Formula; Symmetry; Case; Functional; Remark; Result
PtNiMn6Th2P24; R-3; double counting: fixed, bands: r2scan, kelvin: 600; r²SCAN+DMFT at 600 K with a fixed double counting; with mostly assumed scattering; κe(600 K) from paramagnetic DMFT 3.5 W/(m·K)
LiMgZnNb3N6; C2; -; r2SCAN meta-GGA; -; "lowest plasma energy ħω_p over all polarisations 2.26 eV; intermediate-to-maximum principal plasma frequency ratio 0.97; solar-weighted absorptance of a planar surface 60 %; luminous transmittance in daylight (10 nm film) 50 %; Q_LSP (−ε′/ε″) at 633 nm 0.00; reflectance R at λ = 633 nm 28 %"
BeSrI4; I4_1/a; -; r²SCAN+rVV10; -; atomic volume 35.4 Å^3/atom
Hg2WO4; C2/c; (31-1) surface; r2SCAN meta-GGA; -; surface formation energy 0.30 J m⁻²
VW2Se2S2; P-1; -; r²SCAN+rVV10; -; "maximum local magnetic moment 2.17 μ_B; saturation magnetization 0.00 T; energy change from FM to the most stable non-FM ordering -157 meV per magnetic atom"
Hg2Mg4Si(201) surface; P4/mmm; -; r2SCAN meta-GGA; -; surface formation energy 0.74 J m⁻²
Li3Ti4PdPt3In3Sn; Cm; -; r²SCAN+rVV10; -; "mass density 9.19 g/cm3; decomposition energy (negative if stable) 12 meV per atom; atomisation energy per atom 4.63 eV atom⁻¹"
Au8Si3; Ibam; -; r2SCAN meta-GGA; -; ΔEf 0.16 eV atom⁻¹